| crystal | system | theory | remark | σ_peak (O K-edge absorption, 1st of 2 peaks) [Mb] | cross section at the 2nd of 2 maxima in the O K-edge NEXAFS [Mb] |
|---|---|---|---|---|---|
| underdense amorphous InGaZnO4 of density 4.75 g/cm³ | O atom (of a hydroxyl; neighbours Ga at 2.05 Å (which has 5 O), Zn at 2.15 Å (4 O), In at 2.33 Å (5 O); H at 0.972 Å; 0.97 Å from the defect) at interstitial H (charge +1; as a hydroxyl; nearest metals Ga at 2.4 Å, Zn at 2.6 Å, In at 2.7 Å, Ga at 3.2 Å and Zn at 3.3 Å), 1 eV broadening, energies calibrated against the measured ZnO peak | LAK with a full core hole on r2SCAN geometries | not checked against measurements; a learned potential made the glass; includes a lasting rearrangement of the glass | 1.55 | 0.84 |